Calculated properties

Task: estimate the r²SCAN result for the Zn interstitial (Znᵢ) in rhombohedral LaAlO₃ (remark: this charge state isn't settled).
Answer: nearest-neighbour Zn–O distance, charge state 0 2.01 Å